{"formula": "VSn4S9Se", "sg": "No. 156", "case": "(0001) plane strained biaxially by -2.4%", "xc": "PBE+D3(BJ)", "strain normal to the (0001) plane [%]": 1.940}
{"formula": "InGa2Al3P6", "sg": "P31m", "xc": "MACE-MPA-0 (machine-learned potential)", "volume [Å³/atom]": 21.8}
{"formula": "HfTaMo2", "sg": "No. 123", "xc": "PET-OMAD-S (machine-learned potential)", "lowest optical phonon at the zone centre (negative if imaginary) [cm⁻¹]": 86.85}
{"formula": "Be2NiAgAl2", "sg": "Pm", "case": "at 12 GPa", "xc": "DFT-PBEsol", "density of states within about 0.4 eV of the Fermi level [states/eV per atom]": 0.290}
{"formula": "V6Ga2Si3", "sg": "No. 72", "xc": "DFT-PBE", "volume [Å³/atom]": 13.6}
{"formula": "Hf2TiNbN4", "sg": "R3m", "case": "-2% biaxial strain in the (0001) plane", "xc": "DFT-PBE", "density of states within about 0.2 eV of the Fermi level [states/eV per atom]": 0.336}
{"formula": "K6CSe", "sg": "No. 187", "xc": "DFT-PBEsol", "calculated band gap [eV]": 0.00}
{"formula": "GeSi7", "sg": "Amm2", "xc": "GFN1-xTB (tight binding)", "lowest optical phonon at the zone centre (negative if imaginary) [cm⁻¹]": 77.18}